First-principles data

LaMg2Cu2 in C2/m
functional: r²SCAN
volume-specific absorption cross-section σ_abs/V of a small sphere in H₂O (400–700 nm): 24 μm²/μm³
volume-specific absorption cross-section σ_abs/V of a small sphere in H₂O (700–1350 nm): 5.0 μm²/μm³

Ca2Au3Al4Si in P-4m2
functional: r²SCAN
volume: 20 A^3/atom

Cs2PaBr5Cl in I4mm
functional: r2SCAN+rVV10
average Bader volume of Cs: 39.2 Å3
average Bader volume of Pa: 20.1 Å3
average Bader volume of Br: 39.3 Å3
average Bader volume of Cl: 34.9 Å3

Y2CTe in P63/mmc
functional: r²SCAN
yttrium 4d occupation number per atom: 1.9
carbon 2p occupation number per atom: 3.4
DOS-weighted average of E − E_F over occupied C 2p states: -1.59 eV
tellurium 5s occupation number per atom: 1.6
DOS-weighted average of E − E_F over occupied Te 5s states: -11.48 eV
tellurium 5p occupation number per atom: 4.6

Ba2HgBi2 in Cmc21
functional: r2SCAN+rVV10
CIELAB lightness L*: 74
a* value: -2
CIELAB yellow-blue coordinate b*: 1
chroma (C*_ab): 2

Sc2RhGe in P21/m
functional: r²SCAN
minimum Sc–Rh interatomic distance: 2.70 Å
minimum Rh–Ge interatomic distance: 2.73 Å

Ti12TaSn3 in Pmmm, Sn-119 Moessbauer spectrometry
functional: r²SCAN
site-averaged isomer shift δ_IS (CaSnO3 or SnO2 reference): 1.52 mm/s

Ra2CuSi2O7 in P-421m
functional: r2SCAN shifted to the HSE06 gap
direct absorption edge (α = 1 μm⁻¹): 3.88 eV
calculated onset energy in excess of the band gap E_g: 0.01 eV
direct absorption edge (α = 10 μm⁻¹): 3.89 eV
α_dir(589 nm): 0.00 per μm
ideal solar cell efficiency η (thickness L = 0.5 μm, direct absorption): 0.1 %

Zr6NiAl2 in P-62m
functional: r²SCAN
minimum Zr–Ni interatomic distance: 2.62 Å
minimum Zr–Al interatomic distance: 2.94 Å

Ti2AgN in Cmcm
functional: r²SCAN
CIELAB lightness L*: 78
a* value: -1
CIELAB yellow-blue coordinate b*: 3
chroma (C*_ab): 3

Pt8GaAl2 in Immm
functional: r²SCAN
unscreened Drude plasma frequency ħω_p: 4.38 eV
minimum principal-axis bare plasma energy ħω_p,min: 4.00 eV
lowest plasmon energy ħω_pl: 18.56 eV
Q_LSP (−ε′/ε″) at 633 nm: 0.16
fraction of incident sunlight absorbed by an opaque specimen: 36 %
T_vis of a 10 nm film: 19 %

RbCrSnO4 in Pm
functional: r2SCAN+U
electron mass 2° off the a-axis: 0.42 m_e
electron effective mass m_e* along the b direction: 0.43 m_e
electron effective mass m_e* at 2° from the (001) normal: 0.71 m_e

ordered Mg2In0.5Ga0.5 in P4/mmm
functional: r²SCAN
minimum Mg–Ga interatomic distance: 2.79 Å
minimum Mg–In interatomic distance: 2.95 Å

calcium selenogallate in I422
functional: r2SCAN with spin–orbit coupling
VB spin splitting: 6 meV
conduction band spin-splitting energy: 0.00 meV

ZrNbAu2Ge4 in P4mm
functional: r²SCAN
theoretical density: 10.3 g/cm³

Sr2Bi2S5 in P-3m1
functional: r2SCAN+rVV10
effective mass of electrons: 0.41 m_e